First-principles data

PBEsol on HSE06 geometries run on m-O2Zr, N–N complex (N_O–N_O), charge +3, spin 1/2, on the O site with 3 Zr at a mean 2.09 Å and the O site with 3 Zr at a mean 2.09 Å, about C1 symmetry, nucleus: O with 4 Zr at 2.05 to 2.34 Å, 3.64 Å from the atom with the most spin finished: isotropic ¹⁷O hyperfine coupling a = -3.86 MHz, axial ¹⁷O hyperfine coupling b (A∥ = a + 2b) = -2.26 MHz, quadrupole coupling eQVzz/h of ¹⁷O = 0.72 MHz, net spin on the atom (in its Voronoi cell) = 0.016 electrons
r²SCAN on HSE06 geometries run on α-Al2O3 (space group R-3c), Y on Al's site next to Zn on Al's site, charge +1, spin 1, about C1 symmetry, nucleus: O with 4 Al at 1.88 to 2.04 Å, 2.45 Å from the atom with the most spin (remark: in a test radical the isotropic part was over 25% off the all-electron value) finished: isotropic ¹⁷O hyperfine coupling a = -13.6 MHz, axial ¹⁷O hyperfine coupling b (A∥ = a + 2b) = -13.6 MHz
HSE run on beta-Ga2O3 (space group C2/m), Fe on Ga's site next to Zn on Ga's site, charge +2, spin 3, on the Ga site with 4 O at a mean 1.84 Å and the Ga site with 6 O at a mean 2.00 Å, about C1 symmetry, nucleus: O with 3 Ga at 1.86 to 2.02 Å, 6.53 Å from the atom with the most spin (remark: the ground state is unsure) finished: isotropic ¹⁷O hyperfine coupling a = -8.48 MHz, axial ¹⁷O hyperfine coupling b (A∥ = a + 2b) = -6.30 MHz, quadrupole coupling eQVzz/h of ¹⁷O = 1.43 MHz, field-gradient asymmetry η = 0.10, net spin on the atom (in its Voronoi cell) = 0.222 electrons, net s spin on the atom (in its PAW sphere) = 0.008 electrons
DD-PBE0 on HSE06 geometries run on MgO, N–Na complex (N_O–Na_Mg), charge +3, spin 1/2, about C1 symmetry, nucleus: O with 1 N at 1.36 Å, 3 Mg at 2.12 to 2.34 Å and 1 Na at 2.21 Å, 1.36 Å from the atom with the most spin finished: isotropic ¹⁷O hyperfine coupling a = -22.0 MHz, axial ¹⁷O hyperfine coupling b (A∥ = a + 2b) = -31.3 MHz, quadrupole coupling eQVzz/h of ¹⁷O = -13.4 MHz, net spin on the atom (in its Voronoi cell) = 0.163 electrons
r²SCAN on HSE06 geometries run on ordered Hf0.5Zr0.5O2 (space group Pc, #7), Ga–vacancy complex (Ga_Hf–Va_O), polar orthorhombic phase, Hf and Zr in alternate (001) planes, charge -2, spin 1/2, on the O site with 2 Hf and 1 Zr at a mean 2.11 Å, about C1 symmetry, nucleus: O with 2 Hf at 2.11 to 2.25 Å and 2 Zr at 2.16 to 2.20 Å, 2.2 Å from the atom with the most spin (remark: in a test radical the isotropic part was over 25% off the all-electron value) finished: isotropic ¹⁷O hyperfine coupling a = -11.4 MHz, axial ¹⁷O hyperfine coupling b (A∥ = a + 2b) = -5.33 MHz
PBEsol on HSE06 geometries run on rutile GeO2 (space group P42/mnm), Os on Ge's site, charge +1, spin 3/2, about D2h symmetry, nucleus: O with 2 Ge at 1.90 to 1.95 Å and 1 Os at 1.93 Å, 1.93 Å from the atom with the most spin, mean of 4 alike (remark: the ground state is unsure; not a gapped ground state in this method) finished: isotropic ¹⁷O hyperfine coupling a = -1.77 MHz, axial ¹⁷O hyperfine coupling b (A∥ = a + 2b) = -5.83 MHz, quadrupole coupling eQVzz/h of ¹⁷O = 6.23 MHz, net spin on the atom (in its Voronoi cell) = 0.165 electrons
r²SCAN on HSE06 geometries run on ferroelectric orthorhombic HfO2, Zr at the Hf position (Zr_Hf), charge -1, spin 1/2, about C1 symmetry, nucleus: O with 3 Hf at 2.03 to 2.16 Å, 3.54 Å from the atom with the most spin (remark: the electron may be partly the host's own; in a test radical the isotropic part was over 25% off the all-electron value) finished: isotropic ¹⁷O hyperfine coupling a = -23.8 MHz, axial ¹⁷O hyperfine coupling b (A∥ = a + 2b) = -4.03 MHz
HSE run on cubic O3Y2, F–Hf complex (F_O–Hf_Y), charge -1, spin 1/2, on the Y site with 6 O at a mean 2.28 Å, about C1 symmetry, nucleus: O with 4 Y at 2.23 to 2.28 Å, 4.06 Å from the atom with the most spin finished: isotropic ¹⁷O hyperfine coupling a = -14.0 MHz, axial ¹⁷O hyperfine coupling b (A∥ = a + 2b) = -3.28 MHz, quadrupole coupling eQVzz/h of ¹⁷O = -0.82 MHz, field-gradient asymmetry η = 0.76, net spin on the atom (in its Voronoi cell) = 0.061 electrons, net s spin on the atom (in its PAW sphere) = 0.002 electrons